crystal, space group, system, method, remark, result
"adsorbed MoF6 on a hydroxylated wurtzite ZnO(10-10) slab with 3.0 terminal OH, 3.0 bridging OH and 3.0 H2O per square nanometre", -, 0.75 intact molecules per nm², RPBE-D3//r2SCAN+rVV10, "not checked against measurements; at best metastable, as a reacted form is lower in r2SCAN+rVV10; a bond of the surface opens", "adsorption energy, defined as E(adsorbate/surface) − E(surface) − E(free adsorbate) -1.16 eV"
"adsorbed Al(CH3)3 splitting into adsorbed Al(CH3)2 and adsorbed CH3 on the Al-terminated (110) facet of Al3Ti, precovered with 3.6 N(CH3)2 nm⁻²", -, lateral cell area: 1.4 nm², r2SCAN+rVV10//rev-vdW-DF2, "the same calculation in rev-vdW-DF2 missed its lab check on clean surfaces' barriers; an adsorbed state may be short-lived; it may split as it lands; the layer rearranges into a higher form than its reference, and a lower one may exist; the barrier may be far too high, as the top wasn't joined to the reactant; no saddle, as the path falls straight to the products; further bonds break past the saddle", energy barrier of the proposed pathway from the adsorbed reactant 0.95 eV
m-hafnium dioxide, -, "Sn_Hf-Lu_Hf associate, most favourable atomic arrangement for each defect charge", hybrid DFT (HSE06), the supercell may bias an open shell's anisotropy; not checked against measurements, "formation energy change ΔE_form of the defect in charge state 0 for a -1.5% hydrostatic change in cell volume 138 meV; formation energy change ΔE_form of the defect in charge state 0 for a +1.5% hydrostatic change in cell volume -150 meV; ΔE_form (-2% biaxial strain, (001) plane, q = 0) 99 meV; ΔE_form (+2% biaxial strain, (001) plane, q = 0) -163 meV; change in defect formation energy at -1% strain under uniaxial stress along [100], charge state 0 12 meV; change in defect formation energy at +1% strain under uniaxial stress along [100], charge state 0 -18 meV"
MoCp2Cl2 adsorbed on Mo(110) precovered with 11.4 O per nm², -, lateral cell area: 1.75 nm², r2SCAN+rVV10//rev-vdW-DF2, the same calculation in rev-vdW-DF2 missed its lab check on clean surfaces; the layer has a lower arrangement that the search missed, energy of adsorption (negative = exothermic) -3.06 eV
HZO (HfZrO4), "Pc, no. 7", "C_O, O site, 1 Hf + 2 Zr neighbours at a mean 2.11 Å, net moment 1 μB at charge +1 and 0 μB at charge 0, metastable form at charge +1", HISS, one charge is never the lowest (negative U); such values missed their lab check, "E(q = +1, Req of q = 0) − E(q = +1, Req of q = +1) 1.19 eV; HR factor, q = +1, starting at the q = 0 geometry 30; effective phonon frequency ħΩ for charge state +1 in the +1/0 configuration coordinate diagram 35 meV; E(q = 0, Req of q = +1) − E(q = 0, Req of q = 0) 1.12 eV; HR factor, q = 0, starting at the q = +1 geometry 29; effective phonon frequency ħΩ for charge state 0 in the +1/0 configuration coordinate diagram 33 meV"
amorphous Ga-Zn oxide (Ga:Zn = 1:1), -, "Zn atom (with a share of the trapped electrons; neighbours O at 1.85 and 2.33 Å; nearest metal Ga at 2.40 Å; 2.17 Å from the defect) at an O vacancy holding one H (charge -1; as H on metal; the missing O was bonded to 2 Ga and 1 Zn; nearest metals Ga at 1.7 Å, Ga at 2.0 Å, Zn at 2.2 Å, Ga at 3.6 Å and Ga at 3.6 Å)", r2SCAN ΔSCF, "not checked against measurements; a learned potential made the glass; metals trap two of the electrons; without the cell's charged background, about 0.2 eV higher per unit of positive charge", ΔBE(Zn 2p) relative to the Zn mean in the defect-free film 0.38 eV
low-cristobalite SiO2 (101) facet terminated by single silanols at 4.9/nm², -, "O atom (in C5H15N2O3Sn; bonded to 2 O) of the adsorbed product of the step O-SnMe(NMe2)2* + O3 → O-Sn(NMe2)2(OOOMe)* (earlier: SnMe(NMe2)3 binds at O-H and loses NMe2 as HNMe2), surface coverage 0.61 nm⁻²", r2SCAN on r2SCAN+rVV10 geometries, the product may have lower forms, ground-state q_Bader(O) -0.07 e
magnesia (MgO), -, "Hg_Mg, charge -1, spin 1/2, about Oh symmetry, nucleus: Mg with 6 O at 2.08 to 2.10 Å, 5.95 Å from the atom with the most spin, mean of 12 alike", DD-PBE0 on HSE06 geometries, -, ²⁵Mg quadrupolar coupling constant CQ -0.81 MHz; N↑ − N↓ in the atom's Voronoi cell 0.001 electrons
Mo diffusion along the coincidence interface of Ir(111) with O-terminated α-quartz SiO2(0001), -, "matched at 13:4 surface cells, rotated by 13.9°, SiO2 strained by -0.4% and -0.4%", RPBE, "the same calculation in r2SCAN missed its lab check; an idealized interface; metastable, as the host can rebuild around the defect", segregation energy from the energetically most favorable site in bulk iridium (negative if exothermic) -1.15 eV
the reaction CH3CH2OH* → CH3CHOH* + H* on Ru(0001) precovered with 5.9 CH3 per nm², -, 1.02 nm² cell, rev-vdW-DF2, -, "breaking C-H bond distance at the TS 1.54 Å; ν_imag of the transition state (magnitude, slab frozen) 911 cm⁻¹; net charge on the adsorbate at the saddle point (Bader partitioning) -0.15 e; ΔE_ZPE‡ for the forward reaction -0.15 eV"
interstitial O atom in the vicinity of the a-HfO2/a-In3GaZn2O8 interface, -, "0.5 Å from interface 2 inside amorphous In3GaZn2O8, coordinated by 1 Hf + 1 O + 2 Zn in the 0 charge state and by 2 Hf + 1 Zn in the -2 state", DFT (r2SCAN), one site in one model; one charge is only metastable; the glass itself may hold the carrier; includes a wider rearrangement of the stack; the defect moves or rebonds away from this site; the same calculation in HSE06 missed its lab check, defect level (0/-1) above EV of a-In3GaZn2O8 1.84 eV; defect level (-1/-2) above EV of a-In3GaZn2O8 -0.42 eV
non-crystalline In–Ga–Zn oxide with [In]:[Ga]:[Zn] = 4:1:1, -, "In atom (bonded to 6 O; 3.97 Å from the defect) at interstitial H (charge +1; as a hydroxyl; nearest metals In at 2.6 Å, In at 2.7 Å, In at 2.7 Å, In at 3.0 Å and In at 3.1 Å)", DFT (r2SCAN), "not checked against measurements; a learned potential made the glass; without the cell's charged background, about 0.2 eV higher per unit of positive charge; with the core hole its sign may differ", "initial-state In 1s core-level binding energy shift relative to the In average in the defect-free film 0.07 eV; ΔEB(In 1s, initial state) with respect to the same site in the defect-free cell -0.01 eV"
aluminum nitride (AlN), "P6_3mc, no. 186", "interstitial carbon at an a-type threading edge dislocation (TED), Burgers vector 1/3⟨11-20⟩, line along [0001], glide plane (1-100), core structure: 4 ring, one defect per 10.0 Å of line", HSE06 on r2SCAN geometries, "the same calculation in r2SCAN missed its lab check in Si; the clean core has a lower form, which was corrected for; the core shifts or is rebuilt, so it depends on the defects' spacing", "segregation energy to the dislocation with EF at VBM + 0.5 eV, sign chosen so that positive means attraction 5.35 eV; segregation energy to the dislocation with EF at VBM + 3.72 eV, sign chosen so that positive means attraction 5.89 eV"
4H-SiC, P63mc, "Ti on Si's site next to interstitial N, 4H polytype, charge +2, spin 1/2, on the quasi-cubic site of Si, about Cs symmetry, nucleus: Ti with 5 C at 1.96 to 2.79 Å, 1 N at 2.15 Å and 2 Si at 2.64 Å, part of the defect, 2.15 Å from the atom with the most spin", hybrid DFT (HSE06), -, N↑ − N↓ in the atom's Voronoi cell -0.007 electrons; s contribution to the site's PAW-sphere spin magnetisation -0.001 electrons; d contribution to the site's PAW-sphere spin magnetisation -0.004 electrons
reaction Si2Cl6* → 2 SiCl3* on Ni-terminated δ-Ni2Si(100) (axes b < a < c) precovered with 1.9 PF3 per nm², -, lateral cell area: 1.05 nm², optB88-vdW//rev-vdW-DF2, "the same calculation in rev-vdW-DF2 missed its lab check on clean surfaces' barriers; close to its periodic image, so may depend on the cell's size; any barrier to entering the layer is left out; only an estimate, as no saddle converged", ETS − E(gas-phase reactant) -0.62 eV
diniobium nitride (Nb2N), "P-31m, no. 162", "Sb diffusion by exchange with a vacancy, on the Nb sublattice, in a pair with one Nb vacancy", DFT (r2SCAN), -, q_Bader(Sb) at the transition state -0.09 e; Sb magnetic moment at the saddle point 0 μB; defect relaxation volume in the saddle-point configuration 3.1 Å^3; minimum Sb-N distance at the transition state 2.30 Å; minimum Sb-Nb distance at the transition state 2.84 Å
gaseous CoEt(CO)3, -, name: tricarbonyl(ethyl)cobalt, G0W0@ωB97X-D3(BJ)//ωB97X-D3(BJ), not checked against measurements, "IE of occupied level 13, numbered from the top with degenerate levels merged 16.2 eV; IE of occupied level 14, numbered from the top with degenerate levels merged 16.2 eV; IE of occupied level 15, numbered from the top with degenerate levels merged 16.6 eV; IE of occupied level 16, numbered from the top with degenerate levels merged 18.7 eV; IE of occupied level 17, numbered from the top with degenerate levels merged 19.3 eV; IE of occupied level 18, numbered from the top with degenerate levels merged 20.4 eV"
reaction Ir(C2H4)2(acac)* → Ir(C2H4)2* + acac* on Ir(211) precovered with 6.6 CH3 per nm², -, "1.82 nm² cell, acac: acetylacetonate", r2SCAN+rVV10//rev-vdW-DF2, "the same calculation in rev-vdW-DF2 missed its lab check on clean surfaces' barriers; the barrier may be far too high, as the path may not begin at the reactant's lowest pose; any barrier to entering the layer is left out; DFT didn't follow the whole path", ETS − E(gas-phase reactant) -0.44 eV
one Mo adatom on strained Al(111) (εxx = εyy = +3%), -, -, RPBE, not checked against measurements; functionals disagree on its spin, "activation energy for adatom hopping along the easiest direction 0.689 eV; adatom–surface atom exchange barrier, Eex 0.106 eV"
rhombohedral lanthanum aluminum oxide, "R-3c, no. 167", Pd_Al, hybrid DFT (HSE06), -, emission bandwidth at room temperature for electron capture by a center of charge +1 0.83 eV
interstitial C near the interface of amorphous HfO2 on amorphous InGaZn4O7, -, "1.7 Å into the amorphous InGaZn4O7 from interface 2, bonded to 3 O at charge +4, bonded to 2 O + 1 Zn at charge +2", TASK, one site in one model; shallow levels aren't counted, Fermi-level-independent charge state in the band gap of amorphous InGaZn4O7 4 e
amorphous InZnO_x (In/Zn = 1/3), -, "Zn atom (bonded to 4 O; 2.57 Å from the defect) at an O vacancy holding two H (charge +2; as one H on metal and a hydroxyl; the missing O was bonded to 4 Zn; nearest metals Zn at 1.9 Å, Zn at 1.9 Å, Zn at 2.1 Å, Zn at 3.2 Å and Zn at 3.4 Å)", LAK on r2SCAN geometries, such values missed their lab check; a learned potential made the glass, zinc-67 quadrupolar coupling C_Q 26.2 MHz
amorphous GaZnO_x (Ga/Zn = 5/1), -, "Ga atom (bonded to 4 O; 2.85 Å from the defect) at an O vacancy (charge +2; the missing O was bonded to 2 Ga and 1 Zn; nearest metals Zn at 2.1 Å, Ga at 2.4 Å, Ga at 2.6 Å, Ga at 2.9 Å and Ga at 3.2 Å)", DFT (r2SCAN), such values missed their lab check; a learned potential made the glass, ⁷¹Ga quadrupole coupling C_Q (eQV_zz/h) 24.0 MHz; η (EFG) 0.53
osmium monosilicide (OsSi), "Pm-3m, no. 221", "free-standing (110) slab, 0.62 nm thick,, 3-layer slab at 300 K, current in the [001] direction", PBEsol + non-self-consistent spin-orbit coupling on rescaled r2SCAN geometries, not checked against measurements, ballistic conductance per unit width for a Fermi level shift of -0.2 eV 6.50 G₀/nm; ballistic conductance per unit width for a Fermi level shift of -0.1 eV 7.25 G₀/nm; ballistic conductance per unit width for a Fermi level shift of +0.1 eV 7.50 G₀/nm; ballistic conductance per unit width for a Fermi level shift of +0.2 eV 7.21 G₀/nm